First-principles data

rev-vdW-DF2 gives the surface reaction Ir(CH₂CHCH₂)(CO)₃* + O* ⟶ Ir(CO)₃* + CH₂CH(CH₂)O* on the Ir(111) slab (remark: the saddle is only one stage's, and another may be higher; the barrier may be far too high, as the path may not begin at the reactant's lowest pose; DFT didn't follow the whole path) a breaking Ir-C bond distance at the TS of 2.47 Å, a dTS(C-O), forming bond of 2.18 Å, a modulus of the imaginary harmonic frequency of the transition structure on a rigid slab of 424 cm-1, a q_ads(TS), net Bader charge of -0.92 e and a ΔZPE‡ (forward) of -0.12 eV.